First-principles data

MgHfN$_{2}$ (space group R$\bar{3}$m); DFT (r2SCAN); volume 11.2 Å³ per atom
Gd(CN$_{2}$)F (space group Cmcm); hybrid DFT (HSE06); calculated band gap 4.03 eV
SrV$_{2}$O$_{5}$ (space group Pmmn); hybrid DFT (HSE06); calculated least direct gap 3.28 eV
(110) RaCa$_{3}$Ti$_{4}$O$_{12}$ surface (space group I4mm); r²SCAN+rVV10 (remark: from the mean of two unlike faces; the crystal distorts in a learned potential); semilocal ionisation energy 6.41 eV; semilocal electron affinity 3.82 eV
CuP$_{10}$ (space group P$\bar{1}$); r²SCAN+rVV10; formation energy -0.07 eV per atom
(311) L21 LaAg$_{2}$In surface; DFT (r2SCAN); surface energy 0.97 J/m²
Ni$_{40}$Si$_{16}$C (space group C2/m), no spin; DFT (r2SCAN); volume 10.8 Å³ per atom
Ce$_{4}$Ge$_{2}$Bi (space group I$\bar{4}$2d); r²SCAN+rVV10; largest atomic moment 1.08 μB; magnetisation 0.28 T; size of the spin polarisation at Fermi level 97 %; lead of parallel spins over the best other order 13 meV per magnetic atom
Pd$_{7}$SnSb$_{2}$ (space group P2$_{1}$/m); DFT (r2SCAN); calculated band gap 0.00 eV
GaTi$_{4}$N$_{3}$H$_{2}$ (space group P6$_{3}$/mmc), no spin; DFT (r2SCAN); density 5.50 g/cm³; cohesive energy 5.25 eV/atom; states at Fermi level 0.292 per eV per atom
(0001) Ti$_{2}$Mn$_{3}$Si surface (space group P6$_{3}$/mmc); DFT (r2SCAN); work function 3.94 eV
Rb$_{3}$TlO$_{3}$ (space group P2$_{1}$/c); DFT (r2SCAN); volume 22.9 Å³ per atom